Crystal	Space group	System	Theory	Remark	VBM depth below vacuum [eV]	lab value
Pb4SnS4Se	I4mm	(100) surface plane, 8.5 Å film	HSEsol	-	5.07	-
ordered Sn0.25Si0.25Ge0.5	P3m1	(11-20) surface plane, 8.2 Å film, hydrogen-capped	DFT-LDA	-	4.82	-
cubic SrF2	-	(111) surface plane, 13.5 Å film	rSCAN	-	8.15	SrF2 (Fm-3m): ionisation energy = 10.96 eV (printed as work function, Fermi energy plus half the gap)
ordered GaTe0.5Se0.5	-	nanosheet	DFT-LDA	doubtful	5.49	-
antifluorite Rb2Se	-	(110) surface plane, 5.7 Å film	r2SCAN meta-GGA	-	3.24	-
BiSbI6	R3	nanosheet, 2 layers	PBE+D3(BJ)	-	6.13	-
BiSbSeTe2	R3m	nanosheet, 2 layers	HSE06 hybrid DFT	doubtful	5.73	-
NaCuSe	P4/nmm	(100) surface plane, 8.1 Å film	r2SCAN meta-GGA	-	3.51	-
Hg2STe	P3m1	(11-20) surface, 6.6 Å film	DFT (PBEsol)	-	5.44	-
BiSbTe3	-	nanosheet	PBEsol+D3	-	5.16	-
Ge2N2O	Cmc2_1	(110) surface plane, 4.9 Å film	DFT (PBEsol)	-	6.65	-
monoclinic GaTe	-	nanosheet, 2 layers	PBE+D3(BJ)	-	4.91	GaTe (C2/m): ionisation energy = 4.95 eV